First-principles data

1. ScPt<sub>2</sub>In [I-4m2, tetragonal]: DFT-r2SCAN ρ<sub>0λ</sub> within the basal plane 13.22 10⁻¹⁶ Ω m², ρλ product along [001] 23.25 10⁻¹⁶ Ω m²
2. WRuN<sub>2</sub> [P3m1, trigonal]: MS-PBEl ρ<sub>0λ</sub> within the basal plane 10.10 10⁻¹⁶ Ω m², ρλ product along [001] 9.275 10⁻¹⁶ Ω m²
3. WRu2Co [P4/mmm]: DFT-r2SCAN ρ<sub>0λ</sub> within the basal plane 6.932 10⁻¹⁶ Ω m², ρλ product along [001] 8.905 10⁻¹⁶ Ω m²
4. InSi2 [R-3m]: DFT-r2SCAN ρ<sub>0λ</sub> within the basal plane 19.31 10⁻¹⁶ Ω m², ρλ product along [001] 8.527 10⁻¹⁶ Ω m²
5. IrPt<sub>3</sub> [I4/mmm, tetragonal]: DFT-PBEsol ρ<sub>0λ</sub> within the basal plane 4.216 10⁻¹⁶ Ω m², ρλ product along [001] 5.330 10⁻¹⁶ Ω m²
6. SrLuZn<sub>2</sub>Ga<sub>2</sub> [P-3m1, trigonal]: DFT-PBEsol ρ<sub>0λ</sub> within the basal plane 14.78 10⁻¹⁶ Ω m², ρλ product along [001] 24.27 10⁻¹⁶ Ω m², Voigt-Reuss-Hill Poisson ratio ν<sub>VRH</sub> 0.207, speed of sound (longitudinal, polycrystalline) 4.095 km s⁻¹, transverse sound velocity v<sub>t</sub> of the polycrystalline aggregate 2.489 km s⁻¹, Debye temperature (elastic) 296.4 K
7. PdSnS2 [R-3m], on the lattice of PdSnSe2: DFT-r2SCAN ρ<sub>0λ</sub> within the basal plane 10.26 10⁻¹⁶ Ω m², ρλ product along [001] 9.763 10⁻¹⁶ Ω m²
8. Lu<sub>2</sub>InSe [R-3m, rhombohedral], constrained to the Sc<sub>2</sub>InSe lattice: DFT-r2SCAN ρ<sub>0λ</sub> within the basal plane 17.48 10⁻¹⁶ Ω m², ρλ product along [001] 16.37 10⁻¹⁶ Ω m²